Calculated properties

Pd₁₂W [Im3̄] by r2SCAN meta-GGA -> total magnetic moment per atom 0.00 Bohr magnetons per atom
GaZnBa₃ [Cmcm] by rev-vdW-DF2 -> total magnetic moment per atom 0.00 Bohr magnetons per atom
Fe₅Tc [P4/mmm] by r2SCAN meta-GGA -> total magnetic moment per atom 2.10 Bohr magnetons per atom
ScBiTe₃ [P2/m] by r2SCAN+rVV10 -> total magnetic moment per atom 0.00 Bohr magnetons per atom
Nd₂S₃O₁₂ [C2/c] by HSE06 hybrid DFT (remark: 4f moments left out) -> total magnetic moment per atom 0.00 Bohr magnetons per atom
ZnMnO3 [R-3] by r2SCAN+rVV10 (remark: the magnetic order is undecided) -> total magnetic moment per atom 0.60 Bohr magnetons per atom
stannite Cu2ZnSiTe4 [I-42m] by HSEsol -> total magnetic moment per atom 0.00 Bohr magnetons per atom
La3Fe [Pnma] by r2SCAN meta-GGA -> total magnetic moment per atom 0.00 Bohr magnetons per atom
Mg₂Si₂As₃P [C2] by r2SCANh -> total magnetic moment per atom 0.00 Bohr magnetons per atom
L10 PtPd by r2SCAN+rVV10 (remark: the magnetic order is undecided) -> total magnetic moment per atom 0.21 Bohr magnetons per atom
Y₃GePo₂ [P3̄m1] by r2SCAN meta-GGA -> total magnetic moment per atom 0.00 Bohr magnetons per atom
PbSb₂Te₄ [R3̄m] by vdW-DF3-opt2 -> total magnetic moment per atom 0.00 Bohr magnetons per atom
BaHf(BO3)2 [R-3c] by r2SCAN meta-GGA -> total magnetic moment per atom 0.00 Bohr magnetons per atom
BaGeTeO6 [P312] by r2SCAN+U -> total magnetic moment per atom 0.00 Bohr magnetons per atom
Rh₇Ti₄Si₆ [Im3̄m] by r2SCAN meta-GGA -> total magnetic moment per atom 0.00 Bohr magnetons per atom
CuTlPSe₃ [P2₁/c] by r2SCAN+rVV10 -> total magnetic moment per atom 0.00 Bohr magnetons per atom
Sn(SeO4)2 [C2/c] by r2SCAN+rVV10 -> total magnetic moment per atom 0.00 Bohr magnetons per atom
Ni₄Sr₃As₄ [C2/m] by r2SCAN meta-GGA -> total magnetic moment per atom 0.00 Bohr magnetons per atom
Ga2SiTe [Pna21] by HSE06 hybrid DFT -> total magnetic moment per atom 0.00 Bohr magnetons per atom
MoNa₃O₃F₃ [R3] by r2SCAN meta-GGA -> total magnetic moment per atom 0.00 Bohr magnetons per atom
PdMgSr [Pnma] by r2SCAN meta-GGA -> total magnetic moment per atom 0.00 Bohr magnetons per atom
Mg3Ge2O5(OH)4 [P31m] by r2SCAN meta-GGA -> total magnetic moment per atom 0.00 Bohr magnetons per atom
ordered Hg₀.₂Cd₀.₈S [R3m] by HSE06 hybrid DFT -> total magnetic moment per atom 0.00 Bohr magnetons per atom
PtSiSb [Pbca] by r2SCAN+rVV10 -> total magnetic moment per atom 0.00 Bohr magnetons per atom
α-Ga₄GeO₈ by r2SCAN meta-GGA -> total magnetic moment per atom 0.00 Bohr magnetons per atom
AlCoMg₃₀O₃₂ [P4/mmm] by r2SCAN+U (remark: the magnetic order is undecided) -> total magnetic moment per atom 0.03 Bohr magnetons per atom
In₂BaGe₂ [P3̄m1] by r2SCAN+rVV10 -> total magnetic moment per atom 0.00 Bohr magnetons per atom
VCuO₄ [Imma] by r2SCAN+U+rVV10 -> total magnetic moment per atom 0.00 Bohr magnetons per atom
ZnNdSbO [P4/nmm] by HSE06 hybrid DFT (remark: 4f moments left out) -> total magnetic moment per atom 0.00 Bohr magnetons per atom
SrAs [P6̄2m] by r2SCAN+rVV10 -> total magnetic moment per atom 0.00 Bohr magnetons per atom
Mo₅VCu₆AgO₂₄ [P1] by r2SCAN+U (remark: the magnetic order is undecided) -> total magnetic moment per atom 0.05 Bohr magnetons per atom
FeV₂B₂ [P4/mbm] by r2SCAN meta-GGA -> total magnetic moment per atom 0.00 Bohr magnetons per atom